First-principles data

| Formula | Symmetry | Case | Functional | Remark | Result |
|---|---|---|---|---|---|
| gas-phase dissociation WOCl4(thf)⁺ → WOCl4⁺ + THF | - | thf: tetrahydrofuran | ωB97M-V//ωB97X-D3(BJ) | not checked against measurements | D(0 K) 1.75 eV |
| hydroxylated m-HfO2(-111) (2.3 terminal OH and 2.3 μ-OH per nm²) | - | band of the Si-O stretch of O bonded to three Hf and Si (one mode per cell) at the reacting site after the step O-H* + SiCl4 → O-SiCl3* + HCl, 1.3 nm² cell | PBEsol | such values missed their lab check in r2SCAN+rVV10; the product may have lower forms | band position (harmonic approximation) 576 cm⁻¹ |
| cubic zinc monosulfide | - | Al_Zn-H_i associate, charge 0, atom: Zn with 4 S at 2.34 to 2.38 Å, 2.3 Å from the defect | PBEsol ΔSCF on r2SCAN geometries | such values missed their lab check, which had only other elements | Zn 2p binding energy shift with respect to the pristine bulk -0.12 eV |
| oxidative attack of H2O2 together with HF on the Si–Si bond of the silicon model cluster Si(SiH3)3-SiH3 in water | - | 3 further explicit waters, etchant at 1 mol/L, its parts already together, multistep oxidation | r2SCAN-D4/SMD//B3LYP-D4 | this method missed its lab check | Gibbs energy ΔG of the post-reactive complex relative to the reactants at infinite separation (25 °C) -431.1 kJ/mol |
| 2H-tungsten(IV) sulfide | - | Nb_W-H_i associate, 2H polytype, at the measured lattice, charge 0, C2v symmetry, local vibrational mode: the highest of 5 | RPBE | - | harmonic wavenumber ν̃ 1608 cm⁻¹ |
| hafnium(IV) silicate (HfSiO4) | No. 141 | Si_Hf-Y_Hf associate, charge -2, spin 1/2, about C1 symmetry, nucleus: O with 2 Si at 1.65 to 1.74 Å and 1 Y at 2.32 Å, 1.74 Å from the atom with the most spin | DD-PBE0 on HSE06 geometries | - | ¹⁷O isotropic hyperfine coupling constant -29.3 MHz; ¹⁷O anisotropic hfi parameter (A∥ − a)/2 -7.60 MHz; ¹⁷O C_Q -4.41 MHz; spin-up minus spin-down electron count in the atom's Voronoi cell 0.043 electrons |
| amorphous In2O3 | - | O atom (of a hydroxyl; neighbours In at 2.15 Å (which has 5 O), In at 2.17 Å (5 O); H at 0.974 Å; 0.97 Å from the defect) at interstitial H (charge -1; as a hydroxyl; nearest metals In at 2.6 Å, In at 2.7 Å, In at 2.9 Å, In at 3.2 Å and In at 3.2 Å) | LAK ΔSCF on r2SCAN geometries | a learned potential made the glass; metals trap two of the electrons, and in HSE06 such forms are almost never as stable as charge +1; includes a lasting rearrangement of the glass; without the cell's charged background, about 0.2 eV higher per unit of positive charge | O 1s core-level binding energy shift relative to the O average in the defect-free film 1.22 eV |
| a-SiOₓ (x = 1.75, Si40O70 model) | - | reaction Si-O + H2 → Si-H + H-O of one molecule with one Si-O bond, at one 1.63 Å bond picked for a low product, with the attacked Si bonded to 4 O, and the leaving O to 2 Si at an angle of 139° to the bond | PBE0-D3(BJ) on r2SCAN+rVV10 geometries | the same calculation in r2SCAN+rVV10 missed its lab check on reaction energies; the glass is a bond-switching model | ΔE_rxn (vs. free molecule + empty glass, negative = favourable) 0.30 eV |
| polar orthorhombic (Pca21) ZrO2 with Nd on 6.25% of the cation sites and compensating vacancies on 1.56% of the O sites | - | clamped to the polar phase's (001) plane at -2% biaxial strain, in its own lowest orientation, one quasi-random Zr30Nd2O63 cell | LDA | not checked against measurements | energy above the polar Pca2_1 film -23.9 meV per formula unit |
| reaction Ni(CH2CHCH2)(Cp)* → Ni(Cp)* + CH2CHCH2* on Ni/Si-terminated NiSi(111) precovered with 5.2 Cl per nm² | - | 1.16 nm² cell | optB88-vdW//rev-vdW-DF2 | the same calculation in rev-vdW-DF2 missed its lab check on clean surfaces' barriers; the layer rearranges into a higher form than its reference, and a lower one may exist; the search may have missed a lower arrangement of the layer | forward barrier E_a,fwd, referenced to the adsorbed reactant 0.88 eV; saddle-point energy with respect to the gaseous reactant 0.02 eV |
| bare (110) surface of NiAl | - | ordered monolayer of the thiol C12H23F3S (R-SH → RS* + ½ H2, R = 12,12,12-trifluorododecyl) | rev-vdW-DF2 | this kind of calculation missed its lab check | molecular areal density of lowest energy per molecule (candidates 2.89, 3.46 and 4.33) 2.89 molecules/nm² |
| bare InP(110) | - | O atom (in O3Ru; bonded to Ru, and to In of the surface) of reacted RuO4 (split into O3Ru (on In and P) and O (on In and P)), coverage 0.68 per nm² | PBEsol ΔSCF on r2SCAN+rVV10 geometries | its lab check passed, but had no case like this; other products may be lower; less sure, as electrons probably drifted into a level that the hole pulls down | O 1s binding energy (referenced to the vacuum level of the adsorbate-free surface, calibrated to one measured line) 535.29 eV |
| hafnium(III) nitride (HfN) | No. 225 | Ca_Hf center | PBEsol on r2SCAN geometries | not checked against measurements | solution energy of Ca relative to bulk Ca and bulk Hf 0.63 eV |
| bare wurtzite ZnO(10-10) | - | reaction BCl3 → BCl2* + Cl* (dissociative adsorption), 1.34 nm² cell | r2SCAN+rVV10 | - | vacuum-aligned highest occupied eigenvalue of the initial slab -5.91 eV; slab LUMO energy relative to vacuum before the reaction step -4.68 eV; Δμ_⊥ per cell (TS minus unreacted surface, positive toward vacuum) -0.24 e Å |
| vanadium disilicide (VSi2) | No. 180 | interstitial bromine (Br_i) diffusion, at rest Br takes a site of Si and pushes that atom out, in the fastest direction, within the (001) plane | RPBE + harmonic transition-state theory on rescaled r2SCAN geometries and vibrations | not checked against measurements; the lowest interstitial has a host atom off its site, which may take a high barrier to reach; in the undisturbed crystal it would dissolve less, bind to vacancies much more strongly and perhaps move faster; the small cell strains the saddle, raising its energy; most of the impurity would be trapped at vacancies, so a measured diffusivity would be lower | log10 of the diffusion coefficient in m²/s at 100 °C -28.1; log10 of the diffusion coefficient in m²/s at 400 °C -19.0; log10 of the diffusion coefficient in m²/s at 800 °C -14.8; activation energy for diffusion from the Arrhenius slope at 400 °C 1.50 eV; common logarithm of the diffusion frequency factor D₀ in m²/s at 400 °C -7.8 |
| a-InGaZnO4 cooled at a rate of 270 × 10¹² K/s | - | interstitial H (charge +1) | r²SCAN | not checked against measurements; a learned potential made the glass; without the cell's charged background, about 0.2 eV higher per unit of positive charge; with the core hole its sign may differ; some sites include a lasting rearrangement of the glass | site-averaged initial-state chemical shift of the O 1s binding energy (mean for O up to 4 Å from the defect, OH groups excluded, relative to their own defect-free values, 36 defect sites) 0.11 eV; initial-state O 1s ⟨E_B(with defect) − E_B(without defect)⟩ over the same non-OH O atoms within 4 Å of the defect (minimum of 36 sites) -0.10 eV; O 1s core-level shift ΔE_B in the initial-state approximation, averaged over O within 4 Å of the defect excluding hydroxyl groups and referenced to those atoms without the defect (highest value among 36 sites) 0.26 eV |
| (100) face of bare copper | - | ordered monolayer of the alcohol C8H18O (R-OH → RO* + ½ H2, R = octyl), 4.51 molecules per nm², 2 per cell | r2SCAN+rVV10 on rev-vdW-DF2 geometries | this kind of calculation missed its lab check; such changes were mostly too negative | ΔWF upon coating -1.54 eV |
| the aqueous cleavage of the Mo-O bond of MoO2(OH)-OMoO2OH (a cluster model of MoO3) by HF | - | no further explicit waters, etchant at 1 mol/L, a path on which the metal first binds the new group | LC-ωPBE-D3(BJ)/SMD//B3LYP-D4 | this method missed its lab check; includes the metal's uptake of water; the metal may hold too few waters; forms with a further bridge, which can be much lower, were left out | relative Gibbs energy of the pre-reactive complex (25 °C, separated reactants as zero) 14.4 kJ/mol; Gibbs free energy of the first transition state (Mo-F bond formation and H transfer) relative to the separated reactants at 25 °C 42.3 kJ/mol; ΔG(INT) relative to isolated reactants (bond unbroken, new metal-bound group other than H₂O, T = 25 °C) -18.9 kJ/mol; free energy of the second transition state (Mo–O bond breaking) relative to the isolated reactants at 25 °C 16.3 kJ/mol; Gibbs energy ΔG of the post-reactive complex relative to the reactants at infinite separation (25 °C) 9.8 kJ/mol |
| otherwise H-covered InN(0001) | - | reaction OH* + H* → O* + H2(g) (elimination from an adsorbed fragment; the group's H leaves with the other site's H) at two neighbouring top atoms (In-OH and In-H), H on three top atoms in four, 1.30 nm² cell | RPBE//r2SCAN+rVV10 | not checked against measurements; the surface rearranged as it relaxed | reaction energy to the separated products 0.73 eV; ΔE_r to the adsorbed product state, prior to desorption 0.78 eV; energy needed to release the adsorbed product into the gas phase -0.05 eV |
| cubic diamond (carbon) | - | B_C-O_C associate, in its lowest form at each charge | HSE06 | - | lowest principal value of the defect elastic dipole, q = +1, Fermi energy at the valence-band maximum (expansion positive) 6.4 eV; intermediate principal value of the elastic dipole tensor (positive = expansive) for charge state +1, Fermi level at the VBM 8.8 eV; elastic dipole tensor, max. principal value (q = +1, E_F at VBM, > 0 for expansion) 8.8 eV |
| gaseous SiCl2(NMe3) | - | name: dichloro(trimethylamine)silicon | G0W0@ωB97X-D3(BJ)//ωB97X-D3(BJ) | - | ionization energy of occupied level 7, counted from the highest, degenerate levels grouped 12.8 eV; ionization energy of occupied level 8, counted from the highest, degenerate levels grouped 14.1 eV; ionization energy of occupied level 9, counted from the highest, degenerate levels grouped 14.4 eV; ionization energy of occupied level 10, counted from the highest, degenerate levels grouped 15.3 eV; ionization energy of occupied level 11, counted from the highest, degenerate levels grouped 15.5 eV; ionization energy of occupied level 12, counted from the highest, degenerate levels grouped 17.2 eV |
| the reaction AlI3* → AlI2* + I* on Al/Rh-terminated RhAl(110) precovered with 4.9 I per nm² | - | 1.01 nm² cell | harmonic transition-state theory on RPBE//rev-vdW-DF2 | the barrier may be too high, as the path starts above the reactants' lowest state; any barrier to entering the layer is left out; no saddle, and the path may rise further; may be too fast, as any rise to the separated fragments isn't counted | base-10 logarithm of the reaction probability per incident gas molecule at 300 °C, if not blocked by the layer -22.0 |
| a-InGaZnO (In:Ga:Zn = 10:1:1) | - | nearest metal to an H on metal at an O vacancy holding one H (charge +1) | HSE06 on r2SCAN geometries | such values missed their lab check; a learned potential made the glass; some sites aren't minima in HSE06 | average magnitude of C_Q(⁷¹Ga) over 6 such Ga sites 12.8 MHz; minimum absolute ⁷¹Ga quadrupolar coupling constant C_Q among 6 sites where that atom is Ga 7.1 MHz; largest absolute ⁷¹Ga NQCC (C_Q) across 6 sites where that atom is Ga 19.3 MHz; ⁷¹Ga NMR C_Q magnitude spread (1σ, 6 sites where that atom is Ga) 5.2 MHz |
| otherwise H-covered Si(110) | - | band of the Si-H stretch of SiH bonded to three Si (2 modes per cell) beside the reacting site before the step Ge2H6(g) → GeH3* + GeH3* (at two bonded surface atoms (bare Ge and bare Ge)), 1.3 nm² cell | r2SCAN+rVV10 | - | ⟨d⟩ of the stretching bonds 1.496 Å; Cartesian interatomic force constant along the bond 15.7 eV/Å² |